Computed values

According to HISS, Zn(Si) in alpha-quartz SiO2 (P3221) (net spin moment: 2 μB for charge +2, 1 μB for charge +1) (remark: it has rearranged away from the named sites; the same atoms are lower as another defect; the spin is unsure; such values missed their lab check) has a vertical PL energy, conduction band electron captured by the defect at q = +2 of 6.45 eV and a vertical photoionization energy for hole emission from charge state +2 of 2.53 eV.